DFT results

VH4O2Cl2 [C2/m, no. 12] / r²SCAN+D3(BJ)-ATM (remark: not the ground state) / largest single-site spin moment (m_max): 2.399 Bohr magnetons
CrCs4Te4 (1 1 0) surface [I-42m, no. 121], 10.6 Å slab / PBEsol / largest single-site spin moment (m_max): 2.198 Bohr magnetons
GdTe3 [Cmcm], sheet, 1 layer / rVV10+SOC / largest single-site spin moment (m_max): 6.707 Bohr magnetons / largest absolute orbital contribution to an atom's magnetic moment: 0.102 Bohr magnetons
TiVO4 [Imm2] / r2SCAN / largest single-site spin moment (m_max): 0.881 Bohr magnetons